At the HSE06-D3(BJ)//r2SCAN+rVV10 with a ωB97M-V cluster correction level, the etch step (*O)SiF(CH3)2 + HCl(g) → *OH + SiClF(CH3)2(g) (HCl breaking the last Si-O back bond) on SiO2(101) surface in the α-cristobalite phase with a silanol number of 4.9 OH/nm² (single silanols) (1.63 nm² cell) (remark: r2SCAN+rVV10 missed its lab check on barriers) shows an activation energy from the adsorbed state of 1.25 eV, a ΔE_TS vs. isolated reactants of 0.86 eV and a reverse activation energy relative to the adsorbed products of 0.85 eV.
At the r2SCAN+rVV10 level, the etch step (*Ge)GeHF2 + HF(g) → *GeH + GeHF3(g) (HF breaking the last Ge-Ge back bond) on H-terminated Ge(111) (one H per surface Ge atom) (1.25 nm² cell) (remark: this method missed its lab check on barriers) shows an activation energy from the adsorbed state of 1.77 eV, a ΔE_TS vs. isolated reactants of 1.39 eV and a reverse activation energy relative to the adsorbed products of 1.54 eV.
At the r2SCAN+rVV10 level, the reaction C2H4(g) → C2H4* (addition to dangling bonds; one C atom bonds to each site) at two top atoms that face each other across a trough (bare Si and bare Si) on H-covered Si(110) surface, apart from the reacting sites (1.25 nm² cell) (remark: this method missed its lab check on barriers; the saddle may be that of another motion) shows an activation energy from the adsorbed state of 0.37 eV, an energy of the transition state above the separated reactants of -0.37 eV and a barrier for the reverse reaction of 2.59 eV.
According to rev-vdW-DF2//r2SCAN+rVV10, the ligand transfer F* + AlCl(CH3)2 → Cl* + AlF(CH3)2, which hands Cl to a top Al atom (originally bonded to 5 F) on 5-fold site of α-AlF3(01-12) (1.92 nm² cell) (remark: r2SCAN+rVV10 missed its lab check on barriers; a lower path may exist; no saddle was found; the ligand ends on another atom) has an activation energy from the adsorbed state of 2.03 eV.
At the rev-vdW-DF2//r2SCAN+rVV10 level, the ligand transfer F* + Si(CH3)4 → CH3* + SiF(CH3)3, which hands CH3 to a top Y atom (originally bonded to 8 F) on YF3 (010) (1.66 nm² cell) (remark: r2SCAN+rVV10 missed its lab check on barriers) shows an activation energy from the adsorbed state of 2.26 eV, a ΔE_TS (relative to the separated reactants) of 1.96 eV, a reverse activation energy from the adsorbed products of 1.26 eV and a highest overall barrier between any state and a later state, with the desorption step counted of 2.26 eV.
At the RPBE//r2SCAN+rVV10 level, the reaction O-H* + Sn(OMe)4 → O-Sn(OMe)3* + MeOH (first ligand exchange) on a-InGaZnO4 at a surface coverage of 6.9 OH/nm² (1.16 nm² cell) (remark: r2SCAN+rVV10 missed its lab check on barriers; one patch of a glass that a learned potential made) shows an activation energy from the adsorbed state of 0.67 eV, a ΔE_TS (vs. separated reactants) of 0.24 eV, a reverse activation energy relative to the adsorbed products of 0.34 eV and an overall barrier height including desorption, max(E_j − E_i) over all states i and later states j of 0.67 eV.
According to rev-vdW-DF2//r2SCAN+rVV10, the reaction PH2C(CH3)3(g) → PHC(CH3)3* + H* (dissociative adsorption; PHC(CH3)3 goes to the Ga atom and H to the Sb atom) at two bonded surface atoms (bare Ga and bare Sb) on clean (110) face of GaSb (1.58 nm² cell) (remark: r2SCAN+rVV10 missed its lab check on barriers) has an activation energy from the adsorbed state of 1.51 eV, an energy of the transition state above the separated reactants of 0.53 eV and a barrier for the reverse reaction of 0.66 eV.
At the r2SCAN+rVV10 level, the reaction N-H* + SnMe(NMe2)3 → N-SnMe(NMe2)2* + HNMe2 (first ligand exchange) on β-Si3N4(0001) functionalized with 6.0 NH2 and 6.0 NH per square nanometer (1.50 nm² cell) (remark: this method missed its lab check on barriers) shows an activation energy from the adsorbed state of 0.77 eV, a ΔE_TS (vs. separated reactants) of 0.02 eV, a reverse activation energy relative to the adsorbed products of 1.05 eV and an overall barrier height including desorption, max(E_j − E_i) over all states i and later states j of 0.77 eV.
At the r2SCAN+rVV10 level, the reaction O-H* + O-Mg(OH)* → (O)2Mg* + H2O (condensation; following O-H* + MgCp2 → O-Mg(C5H5)* + CpH and then O-Mg(C5H5)* + H2O → O-Mg(OH)* + CpH; the grafted Mg is bonded to one O and two OH of the surface) on hydroxylated α-Al2O3(0001) slab carrying 15.3 bridging OH groups per square nanometre (1.37 nm² cell) (remark: not checked against measurements) shows a barrier height ΔE‡ of 0.29 eV, a reverse activation energy relative to the adsorbed products of 0.01 eV and an overall barrier height including desorption, max(E_j − E_i) over all states i and later states j of 1.40 eV.
At the r2SCAN+rVV10 level, the reaction Cr(CO)6 → Cr(CO)5* + CO (neutral ligand's displacement) on hydroxylated monoclinic HfO2(-111), with 2.3 terminal OH and 2.3 bridging OH per nm² (1.31 nm² cell) (remark: not checked against measurements; a more strongly bound state lies off this path; the barrier may be largely the molecule's release from another site) shows an activation energy from the adsorbed state of 1.58 eV and an energetic span δE, max(E_j − E_i) with state j after state i, desorption included of 1.58 eV.
At the ωB97M-V//r2SCAN+rVV10 level, the reaction O-H* + AlCl3 → O-AlCl2* + HCl (first ligand exchange) on anatase TiO2(001) with a terminal hydroxyl coverage of 4.7 OH/nm² (1.28 nm² cell) (remark: r2SCAN+rVV10 missed its lab check on barriers) shows an activation energy from the adsorbed state of 1.00 eV, an energy of the transition state above the separated reactants of -1.20 eV and a barrier of the reverse reaction, largest rise from a local minimum to a saddle point of 0.76 eV.
According to HSE06-D3(BJ)//r2SCAN+rVV10 with a ωB97M-V cluster correction, the reaction Al(CH3)3(g) + H* → Al(CH3)2* + CH4(g) (exchange with a surface group; the two bonds swap partners) at a surface Si atom on SiC (4H polytype, (11-20) face, H-covered) (1.07 nm² cell) (remark: not checked against measurements) has an activation energy from the adsorbed state of 1.95 eV, a ΔE_TS (vs. separated reactants) of 1.23 eV, a reverse activation energy relative to the adsorbed products of 1.63 eV and an overall barrier height including desorption, max(E_j − E_i) over all states i and later states j of 1.95 eV.